Crystal  Space group  Theory  Volume [Å³/atom]
Ga2In3NSb4  Imm2  PET-MAD-S 1.6 (machine-learned potential)  27.8